| Compound | Symmetry | System | Theory | Remark | Result |
|---|---|---|---|---|---|
| hexagonal molybdenum monophosphide | - | -1.5% uniaxial strain along [11-20] | PBEsol | - | lowest zone-center optical phonon frequency (negative if imaginary) 412.9 1/cm; electron-phonon coupling strength λ 0.268; electron mean free path at 300 K 11.38 nm |
| ScIrSi3 | I4mm | - | PET-MAD-S 1.6 (machine-learned potential) | - | elastic stiffness constant C44 41.67 GPa; Poisson's ratio νH in the Hill approximation 0.376; longitudinal acoustic velocity (polycrystalline average) 5.234 km/s; polycrystalline shear wave velocity 2.334 km/s; Debye temperature derived from elastic moduli 310.7 K |
| AlN2Sc | P-4m2 | -1.6% biaxial strain in the (001) plane | PBEsol | without LO-TO splitting | highest phonon wavenumber at q = 0 (without LO–TO splitting) 676 1/cm |
| delafossite copper scandium oxide | R-3m | - | PBEsol | - | formation energy per atom -2.4 eV per atom |